Simulation summary

aqueous half-reaction [RuF3(OH)(H2O)2] + e⁻ ⇌ [RuF3(OH)(H2O)2]⁻
functional: r2SCAN-D4/SMD//B3LYP-D4 with no outer waters and a literature proton hydration energy
remark: the same calculation in ωB97M-V/SMD missed its lab check; the method's mean absolute error on like measurements is 0.26 V
standard potential E° vs. SHE: -0.23 V

the aqueous half-reaction [Cu(SO3)(H2O)3] + e⁻ ⇌ [Cu(SO3)(H2O)]⁻ + 2 H2O, ligand, in any protonation state: sulfite
functional: ωB97M-V/SMD//B3LYP-D4 with no outer waters and a literature proton hydration energy
remark: this method missed its lab check; the method's mean absolute error on like measurements is 0.49 V
standard potential E° vs. SHE: 0.32 V

aqueous half-reaction [Sb(OH)4(H2O)2]⁺ + 2 H⁺ + 2 e⁻ ⇌ [Sb(OH)2(H2O)2]⁺ + 2 H2O
functional: DLPNO-CCSD(T)/CBS//B3LYP-D4 plus ωB97M-V/SMD solvation with no outer waters
remark: the same calculation in ωB97M-V/SMD missed its lab check; the method's mean absolute error on like measurements is 0.29 V
standard potential E° vs. SHE: 0.82 V

aqueous half-reaction [TiO(H2O)5]²⁺ + H⁺ + e⁻ ⇌ [Ti(OH)(H2O)5]²⁺
functional: PBE0-D3(BJ)/SMD//B3LYP-D4 with no outer waters
remark: the same calculation in ωB97M-V/SMD missed its lab check; the method's mean absolute error on like measurements is 0.38 V
standard potential E° vs. SHE: 0.28 V

aqueous half-reaction [VOF4(OH)]²⁻ + H⁺ + e⁻ ⇌ [VOF4(H2O)]²⁻
functional: r2SCAN-D4/SMD//B3LYP-D4 with 12 explicit outer waters
remark: the method's mean absolute error on like measurements is 0.30 V
standard potential E° vs. SHE: 0.85 V

the aqueous half-reaction [VOCl2(H2O)3]⁺ + e⁻ ⇌ [VOCl2(H2O)3]
functional: r2SCAN-D4/SMD//B3LYP-D4 with 12 explicit outer waters
remark: the method's mean absolute error on like measurements is 0.30 V
standard potential E° vs. SHE: 1.07 V

the aqueous half-reaction [MoF5(OH)]⁻ + e⁻ ⇌ [MoF5(OH)]²⁻
functional: ωB97M-V/SMD//B3LYP-D4 with no outer waters and a literature proton hydration energy
remark: this method missed its lab check; the method's mean absolute error on like measurements is 0.49 V
standard potential E° vs. SHE: 0.37 V

aqueous half-reaction [SnCl2(OH)2(H2O)2] + 2 e⁻ ⇌ [SnCl2(OH)2]²⁻ + 2 H2O
functional: ωB97M-V/C-PCM//B3LYP-D4 with no outer waters and a literature proton hydration energy
remark: the same calculation in ωB97M-V/SMD missed its lab check
standard potential E° vs. SHE: 0.03 V

half-reaction [Mo(OH)3(H2O)3]⁺(aq) + H⁺(aq) + e⁻ → [Mo(OH)2(H2O)4]⁺(aq)
functional: ωB97M-V/SMD//B3LYP-D4 with no outer waters
remark: this method missed its lab check; the method's mean absolute error on like measurements is 0.49 V
standard potential E° vs. SHE: -0.06 V

the aqueous half-reaction [Sn(H2O)6]⁴⁺ + 2 e⁻ ⇌ [Sn(H2O)5]²⁺ + H2O
functional: DLPNO-CCSD(T)/CBS//B3LYP-D4 plus ωB97M-V/SMD solvation with no outer waters and a literature proton hydration energy
remark: the same calculation in ωB97M-V/SMD missed its lab check; the method's mean absolute error on like measurements is 0.29 V
standard potential E° vs. SHE: 1.35 V

the aqueous half-reaction [Cu(C5H5N)(H2O)4]²⁺ + e⁻ ⇌ [Cu(C5H5N)(H2O)2]⁺ + 2 H2O, ligand, in any protonation state: pyridine
functional: LC-ωPBE-D3(BJ)/SMD//B3LYP-D4 with no outer waters and a literature proton hydration energy
remark: the same calculation in ωB97M-V/SMD missed its lab check; the method's mean absolute error on like measurements is 0.44 V
standard potential E° vs. SHE: 0.83 V

the aqueous half-reaction [CrO2Cl2(H2O)2] + 3 H⁺ + 3 e⁻ ⇌ [CrCl2(OH)(H2O)3]
functional: ωB97M-V/C-PCM//B3LYP-D4 with no outer waters
remark: the same calculation in ωB97M-V/SMD missed its lab check
standard potential E° vs. SHE: 1.76 V

aqueous-phase redox equilibrium [Fe(C6H4O2)(H2O)4]⁺ + e⁻ ⇌ [Fe(C6H4O2)(H2O)4]⁰, ligand, in any protonation state: catecholate
functional: ωB97M-V/SMD//B3LYP-D4 with no outer waters and a literature proton hydration energy
remark: this method missed its lab check; the method's mean absolute error on like measurements is 0.49 V; a ligand is largely a radical, so the oxidation state is only formal
standard potential E° vs. SHE: 0.26 V

the aqueous half-reaction [Cu(CHO2)(H2O)5]⁺ + e⁻ ⇌ [Cu(CHO2)(H2O)2] + 3 H2O, ligand, in any protonation state: formate
functional: LC-ωPBE-D3(BJ)/SMD//B3LYP-D4 with no outer waters and a literature proton hydration energy
remark: the same calculation in ωB97M-V/SMD missed its lab check; the method's mean absolute error on like measurements is 0.44 V
standard potential E° vs. SHE: 0.67 V

the aqueous half-reaction [Sb(OH)5(H2O)] + 2 H⁺ + 2 e⁻ ⇌ [Sb(OH)3] + 3 H2O
functional: ωB97M-V/C-PCM//B3LYP-D4 with no outer waters
remark: the same calculation in ωB97M-V/SMD missed its lab check
standard potential E° vs. SHE: 0.74 V

the aqueous half-reaction [Cu(H2O)6]³⁺ + e⁻ ⇌ [Cu(H2O)6]²⁺
functional: ωB97M-V/SMD//B3LYP-D4 with 12 explicit outer waters
remark: the method's mean absolute error on like measurements is 0.19 V; a species often fell apart among outer waters
standard potential E° vs. SHE: 2.74 V

half-reaction [Fe(OH)2(H2O)4]⁺(aq) + H⁺(aq) + e⁻ → [Fe(OH)(H2O)5]⁺(aq)
functional: LC-ωPBE-D3(BJ)/SMD//B3LYP-D4 with no outer waters
remark: the same calculation in ωB97M-V/SMD missed its lab check; the method's mean absolute error on like measurements is 0.44 V
standard potential E° vs. SHE: 1.14 V

aqueous half-reaction [MoO2(H2O)4]²⁺ + H⁺ + e⁻ ⇌ [MoO(OH)(H2O)4]²⁺
functional: PBE0-D3(BJ)/SMD//B3LYP-D4 with no outer waters
remark: the same calculation in ωB97M-V/SMD missed its lab check; the method's mean absolute error on like measurements is 0.38 V
standard potential E° vs. SHE: 0.60 V

aqueous half-reaction [Ni(OH)(H2O)5]²⁺ + H⁺ + e⁻ ⇌ [Ni(H2O)6]²⁺
functional: LC-ωPBE-D3(BJ)/SMD//B3LYP-D4 with no outer waters
remark: the same calculation in ωB97M-V/SMD missed its lab check; the method's mean absolute error on like measurements is 0.44 V; a ligand is largely a radical, so the oxidation state is only formal
standard potential E° vs. SHE: 2.79 V

aqueous half-reaction [MoOF(OH)2(H2O)2] + H⁺ + e⁻ ⇌ [MoF(OH)3(H2O)2]
functional: r2SCAN-D4/SMD//B3LYP-D4 with no outer waters
remark: the same calculation in ωB97M-V/SMD missed its lab check; the method's mean absolute error on like measurements is 0.26 V
standard potential E° vs. SHE: -0.61 V

aqueous half-reaction [V(OH)(H2O)5]²⁺ + H⁺ + e⁻ ⇌ [V(H2O)6]²⁺
functional: r2SCAN-D4/SMD//B3LYP-D4 with 12 explicit outer waters
remark: the method's mean absolute error on like measurements is 0.30 V
standard potential E° vs. SHE: -0.35 V

the aqueous half-reaction [Mn(NH3)(H2O)5]³⁺ + H2O + e⁻ ⇌ [Mn(NH3)(H2O)6]²⁺
functional: r2SCAN-D4/SMD//B3LYP-D4 with no outer waters and a literature proton hydration energy
remark: the same calculation in ωB97M-V/SMD missed its lab check; the method's mean absolute error on like measurements is 0.26 V
standard potential E° vs. SHE: 1.28 V

the aqueous half-reaction [Pt(OH)4(H2O)2] + 2 H⁺ + 2 e⁻ ⇌ [Pt(OH)2(H2O)2] + 2 H2O
functional: LC-ωPBE-D3(BJ)/SMD//B3LYP-D4 with no outer waters
remark: the same calculation in ωB97M-V/SMD missed its lab check; the method's mean absolute error on like measurements is 0.44 V
standard potential E° vs. SHE: 1.03 V

aqueous half-reaction [Ru(H2O)6]³⁺ + e⁻ ⇌ [Ru(H2O)6]²⁺
functional: ωB97M-V/C-PCM//B3LYP-D4 with no outer waters and a literature proton hydration energy
remark: the same calculation in ωB97M-V/SMD missed its lab check
standard potential E° vs. SHE: 1.85 V

aqueous half-reaction [SnF2(OH)2(H2O)2] + 2 e⁻ ⇌ [SnF2(OH)2]²⁻ + 2 H2O
functional: ωB97M-V/SMD//B3LYP-D4 with 12 explicit outer waters
remark: the method's mean absolute error on like measurements is 0.19 V
standard potential E° vs. SHE: -0.38 V

aqueous half-reaction [Fe(OH)4]⁻ + e⁻ ⇌ [Fe(OH)4]²⁻
functional: PBE0-D3(BJ)/SMD//B3LYP-D4 with no outer waters and a literature proton hydration energy
remark: the same calculation in ωB97M-V/SMD missed its lab check; the method's mean absolute error on like measurements is 0.38 V
standard potential E° vs. SHE: -1.19 V

the aqueous half-reaction [CoCl4(H2O)2]⁻ + e⁻ ⇌ [CoCl4]²⁻ + 2 H2O
functional: ωB97M-V/SMD//B3LYP-D4 with 12 explicit outer waters
remark: the method's mean absolute error on like measurements is 0.19 V; a closed shell was kept, though an open one is lower
standard potential E° vs. SHE: 1.84 V

aqueous half-reaction [MoO4]²⁻ + 2 H2O + H⁺ + e⁻ ⇌ [MoO(OH)5]²⁻
functional: PBE0-D3(BJ)/SMD//B3LYP-D4 with 12 explicit outer waters
remark: the method's mean absolute error on like measurements is 0.19 V
standard potential E° vs. SHE: -0.83 V

aqueous half-reaction [VO(OH)3] + H2O + H⁺ + e⁻ ⇌ [VO(OH)2(H2O)2]
functional: LC-ωPBE-D3(BJ)/SMD//B3LYP-D4 with no outer waters
remark: the same calculation in ωB97M-V/SMD missed its lab check; the method's mean absolute error on like measurements is 0.44 V
standard potential E° vs. SHE: 0.48 V

aqueous half-reaction [NiF3(H2O)3] + e⁻ ⇌ [NiF3(H2O)3]⁻
functional: LC-ωPBE-D3(BJ)/SMD//B3LYP-D4 with no outer waters and a literature proton hydration energy
remark: the same calculation in ωB97M-V/SMD missed its lab check; the method's mean absolute error on like measurements is 0.44 V
standard potential E° vs. SHE: 1.80 V

the aqueous half-reaction [VO(OH)(H2O)4]⁺ + e⁻ ⇌ [V(OH)3(H2O)3]
functional: r2SCAN-D4/SMD//B3LYP-D4 with 12 explicit outer waters
remark: the method's mean absolute error on like measurements is 0.30 V
standard potential E° vs. SHE: -0.16 V

aqueous half-reaction [VOCl2(H2O)3] + H⁺ + e⁻ ⇌ [VCl2(OH)(H2O)3]
functional: ωB97M-V/C-PCM//B3LYP-D4 with no outer waters
remark: the same calculation in ωB97M-V/SMD missed its lab check
standard potential E° vs. SHE: 0.52 V